Simulation summary

At the r²SCAN level, TaN (11$\bar{2}$0) (P$\bar{6}$2m, no. 189) (ε-phase structure, 15.6 Å slab, relaxed in the 1×1 cell, cut between atomic planes 1.58 Å apart, with N outermost on one side and Ta on the other, on the side cut with N outermost, for the N atom 0.11 Å below the outermost atom) (remark: may depend on the slab's thickness; r2SCAN probably overstates the clean faces' magnetism; the clean faces are a reconstruction, which may need heat to form) shows an outward displacement from the bulk site of -0.04 Å, a lateral displacement from the bulk site of 0.00 Å, a Bader charge of -1.64 e and a shortest N-Ta distance of 2.184 Å.
According to r²SCAN, InN (10$\bar{1}$0) (P6$_3$mc, no. 186) (wurtzite, 18.4 Å thick slab, relaxed (1×1) surface cell, cleaved between planes 2.05 Å apart, each face terminated by In and N, topmost N atom) has an outward displacement from the bulk site of -0.01 Å, a lateral displacement from the bulk site of 0.03 Å, a Bader charge of -1.43 e and a shortest N-In distance of 2.041 Å.
At the GGA-PBEsol level, the B step (close-packed, with a triangular microfacet) on the Ti-ended (111) surface of TiN (Fm-3m) (unreconstructed, one layer high, from the vicinal (221) surface with terraces 8.6 Å wide, lowest-energy edge termination in PBEsol at midway chemical potentials, whose least coordinated atom is Ti with 3 neighbours, with 0.67 more N atoms per period than the crystal and its terraces would have, for the Ti atom with 4 neighbours within 2.53 Å) shows an outward displacement from the bulk site (normal to the vicinal surface) of -0.06 Å, a mean change in its bond lengths from the bulk of -2.2 % and a centre of its occupied d states (relative to the Fermi level) of -2.90 eV.
According to r²SCAN, HfC (110) (Fm$\bar{3}$m, no. 225) (slab thickness 16.4 Å, 1×1 surface unit cell, geometry optimized, interplanar distance at the cut 1.64 Å, mixed Hf/C termination on both faces, Hf at depth 1.55 Å from the uppermost atom) has an outward displacement from the bulk site of 0.04 Å, a lateral displacement from the bulk site of 0.00 Å, a Bader charge of 1.99 e and a shortest Hf-C distance of 2.256 Å.